Simulation summary

According to r2SCAN+D3(BJ), monoclinic Sn<sub>2</sub>PtS<sub>4</sub>Se<sub>2</sub> (Cm, No. 8) has a calculated band gap of 1.31 eV.
According to DFT-HSE06, the (010) face of monoclinic Sr<sub>2</sub>Cu (C2/m, No. 12) (film thickness 4.3 Å) has a work function of 2.55 eV.